compound, symmetry, method, remark, ΔH_f [eV atom⁻¹]
orthorhombic Zr2TaNb2N5, "Imm2, no. 44", DFT (LDA), doubtful: it includes the strain energy of another functional's geometry, -1.93
monoclinic IrRh2Al3, "C2/m, no. 12", DFT (PBE), doubtful: it includes the strain energy of another functional's geometry, -1.03